Simulation summary

crystal & symmetry & case & theory & work function [eV] \\
\hline
WCr & Imma & (001) surface, 4.3 Å film & DFT (LDA) & 4.9 \\